DFT results

With r²SCAN, we obtain for Ca₃Ni₄Ga₂ (space group C2/m, no. 12) an absorption of a small sphere in water (400 to 700 nm) of 22 μm²/μm³ and an absorption of a small sphere in water (700 to 1350 nm) of 5.9 μm²/μm³.

With r2SCAN+U, we obtain for Ba2CaYCo8O14 (space group P1) an energy above hull of 18 meV/atom and a density of 5.15 g/cm³.

Calculations on Tl3Hg2ZnF9 (space group P-3m1) with r²SCAN yield a computed least direct gap with spin-orbit coupling of 2.80 eV.

Calculations on GaCr3N2 (space group Cmcm) with r²SCAN yield a volume of 11 Å³/atom.

Calculations on Ag₂AsSe₅ (space group P1, no. 1) with r2SCAN+rVV10 yield a shear modulus of 7.0 GPa, a Young's modulus of 19.1 GPa, a Poisson ratio of 0.36, a density of 5.20 g/cm³, a hydrostatic bulk modulus of 19.5 GPa and a universal anisotropy index of 2.4.

Calculations on La₄CuAg (space group P4/mmm, no. 123) with r²SCAN yield a shear modulus of 20.0 GPa, a Young's modulus of 51.2 GPa, a Poisson ratio of 0.28, a density of 6.65 g/cm³, a hydrostatic bulk modulus of 39.1 GPa and a universal anisotropy index of 0.16.

With r²SCAN, we obtain for Ca₆RhPd₅ (space group Cmmm, no. 65) a formation energy of -0.6 eV/atom.

With r2SCAN+rVV10, we obtain for C₉H₉NO₂ (space group P1̄, no. 2) a shear modulus of 5.9 GPa, a Young's modulus of 15.4 GPa, a Poisson ratio of 0.30, a density of 1.48 g/cm³, a hydrostatic bulk modulus of 11.6 GPa and a universal anisotropy index of 5.3.